## gas-phase dissociative ionization e⁻ + AsHMe → AsMe⁺ + H + 2 e⁻
B2GP-PLYP-D3(BJ)//ωB97X-D3(BJ) results
remark: not checked against measurements
thermochemical threshold energy at 0 K: 11.35 eV

## formation of the [WO$_{2}$F$_{2}$(OH)(H$_{2}$O)]⁻ anion by H⁺ release from aqueous [WO$_{2}$F$_{2}$(H$_{2}$O)$_{2}$]
DLPNO-CCSD(T)/CBS//B3LYP-D4 plus ωB97M-V/SMD solvation with no outer waters and a literature proton hydration energy results
remark: the same calculation in ωB97M-V/SMD missed its lab check; the method's mean absolute error on like measurements is 4.4 log units
pKa at 25 °C: 1.7

## an N vacancy near the interface of SiO2 on the polar faces of GaN, 1.3 Å into the GaN from interface 1, the Ga face, (0001), of GaN against SiO2, total charge +2, reaction: H in the N vacancy → the vacancy + H on a nearby anion
HISS results
remark: one path at one site in one model; not checked against measurements
forward barrier: 1.48 eV
reverse barrier: 1.89 eV
reaction energy (final less initial state): -0.41 eV

## outward nitrogen transport at the MoSi$_{2}$(112) surface (tetragonal phase, Si termination), N coverage 4.8 atoms/nm² (4 per cell), most weakly bound atom moving from its most stable subsurface site (depth ≤ 2.15 Å) to its most stable surface site, the rest staying adsorbed
BEEF-vdW + harmonic transition-state theory on rescaled rev-vdW-DF2 geometries and vibrations results
remark: not checked against measurements
log10 of the rate constant in s⁻¹ (200 °C): 9.2
log10 of the rate constant in s⁻¹ (300 °C): 9.9
log10 of the rate constant in s⁻¹ (400 °C): 10.4

## gas-phase ion-pair formation e⁻ + c-C5H10 → C5H9⁺ (SMILES [CH]1CCCC1) + H⁻ + e⁻, parent molecule: cyclopentane
PBE0-D3(BJ)//ωB97X-D3(BJ) results
remark: not checked against measurements
thermochemical threshold energy at 0 K: 10.42 eV

## α-quartz SiO$_{2}$, boron–germanium defect pair (B$_{Si}$–Ge$_{Si}$), charge 0, spin 1/2, about C1 symmetry, nucleus: Si with 4 O at 1.61 to 1.62 Å, 4.35 Å from the atom with the most spin
r2SCAN on HSE06 geometries results
remark: the isotropic part lacks core polarization
isotropic ²⁹Si hyperfine coupling a: 1.54 MHz
axial ²⁹Si hyperfine coupling b (A∥ = a + 2b): -0.14 MHz

## gas-phase reaction TiBr$_{4}$ + CH$_{3}$OH → Ti(CH$_{3}$O)Br$_{3}$ + HBr
transition-state theory with Eckart tunneling on ωB97M-V//ωB97X-D3(BJ) results
remark: this method missed its lab check on rates
log10 of the rate constant in cm³ molecule⁻¹ s⁻¹ (100 °C, high-pressure limit): -16.9
log10 of the rate constant in cm³ molecule⁻¹ s⁻¹ (200 °C, high-pressure limit): -16.2
log10 of the rate constant in cm³ molecule⁻¹ s⁻¹ (300 °C, high-pressure limit): -15.7
log10 of the rate constant in cm³ molecule⁻¹ s⁻¹ (400 °C, high-pressure limit): -15.3

## amorphous phase of In-Ga-Zn-O with 2:1:1 cation stoichiometry, Ga atom (neighbours O at 1.82, 1.83, 1.86 and 1.92 Å; nearest metal Zn at 3.03 Å; 2.09 Å from the defect) at an O vacancy (charge +2; the missing O was bonded to 1 In, 2 Ga and 1 Zn; nearest metals Ga at 2.1 Å, Ga at 2.2 Å, In at 2.7 Å, Ga at 3.0 Å and Zn at 3.1 Å)
r2SCAN meta-GGA results
remark: not checked against measurements; a learned potential made the glass; includes a lasting rearrangement of the glass; without the cell's charged background, about 0.2 eV higher per unit of positive charge; with the core hole its sign may differ
initial-state Ga 1s binding-energy shift (relative to its element's mean in the defect-free film): 0.15 eV
initial-state Ga 1s binding-energy shift (relative to the same atom without the defect): -0.26 eV

## gas-phase reaction ZrCp(NMe2)3 + HF → ZrF(NMe2)3 + CpH
transition-state theory on ωB97M-V//PBE0-D3(BJ) results
remark: not checked against measurements; the barrier from the reactants' complex may be much higher
log10 of the rate per molecule in s⁻¹ under 100 Pa of the co-reactant (200 °C): -1.3
log10 of the rate per molecule in s⁻¹ under 100 Pa of the co-reactant (300 °C): -0.6
log10 of the rate per molecule in s⁻¹ under 100 Pa of the co-reactant (400 °C): -0.1

## Si dangling bond (back-bonded to two Ge and one Si) near the HfO$_{2}$/SiO$_{2}$/Si$_{0.75}$Ge$_{0.25}$(001) interface with Si$_{0.75}$Ge$_{0.25}$ strained to Si, 0.6 Å into the Si0.75Ge0.25 from interface 4, the lower (001) face of Si0.75Ge0.25 against SiO2, total charge 0, reaction: Si• + NH3 → Si-NH2 + H
HISS results
remark: one path at one site in one model; the bonds that change differ from those named; the released atom ends up bonded, not free; not checked against measurements
energy of the initial state relative to the neutral dangling bond alone and NH3 in the gas: 0.20 eV
energy of the transition state relative to the neutral dangling bond alone and NH3 in the gas: 1.67 eV
energy of the final state relative to the neutral dangling bond alone and NH3 in the gas: 1.10 eV

## the gas-phase dissociative ionization e⁻ + TaF3Cl → TaF2Cl + F⁺ + 2 e⁻
r2SCAN-D4//ωB97X-D3(BJ) results
remark: not checked against measurements
thermochemical threshold energy at 0 K: 23.50 eV

## 3-atom Co cluster on the bare MgO(100) surface, minimum-energy surface-parallel geometry
r2SCAN+rVV10 results
remark: the flat form isn't level
shortest Co-Co distance within the cluster: 2.16 Å
shortest distance to a surface O atom: 1.89 Å
net Bader charge on the cluster: -0.23 e
net Hirshfeld spin moment on the cluster: 6.7 μB
adhesion energy against the free cluster frozen in this shape (positive if bound): 2.61 eV

## interstitial H$_{2}$ in an amorphous In–Ga–Zn oxide with atomic ratio In:Ga:Zn = 4:2:3, mean over sites beside voids
HISS + transition-state theory with r2SCAN prefactors results
remark: a learned potential made the glass; not checked against measurements
log10 of the lowest-barrier hop's rate per second (charge 0, H2 moves to another place, at 100 °C): -8.1
log10 of the lowest-barrier hop's rate per second (charge 0, H2 moves to another place, at 250 °C): -2.2
log10 of the lowest-barrier hop's rate per second (charge 0, H2 moves to another place, at 400 °C): 1.1

## bare GaAs(110), surface Ga atom (bonded to 3 As, and to S of the adsorbate; 0.4 Å below the adsorbate-free surface's top heavy atom) beside intact adsorbed EtSH, coverage 0.74 per nm²
r2SCAN ΔSCF on r2SCAN+rVV10 geometries results
remark: its lab check passed, but had no case like this
core-level Ga 2p3/2 binding-energy shift (relative to the substrate's own line): 0.08 eV
initial-state part of the Ga 2p3/2 shift (relative to the substrate's own line): -0.13 eV
final-state (screening) part of the Ga 2p3/2 shift (relative to the substrate's own line): 0.21 eV

## cubic Sc$_{2}$Pd (space group Fd-3m, No. 227), r2SCAN lattice parameters and atomic positions
r2SCAN+SOC + Boltzmann transport with a constant relaxation time results
remark: the same calculation in r2SCAN missed its lab check on Hall coefficients for a constant mean free path; it has a gap, or nearly one, in some functional, so may be no metal
ordinary weak-field Hall coefficient at 295 K (negative if electron-like): 13.5 ×10⁻¹⁰ m³/C

## interstitial H in amorphous Ga-Zn oxide (Ga:Zn = 1:5), 150-atom sample no. 5
r2SCAN meta-GGA results
remark: a learned potential made the glass; the activation energy is too high, to judge by measurements
long-range migration barrier from the deepest site (charge +1): 1.26 eV